DFT results

| compound | space group | functional | volume per atom [Å^3/atom] |
|---|---|---|---|
| monoclinic Zn2Ti2O5 | C2/m, No. 12 | r2SCAN+U | 13.4 |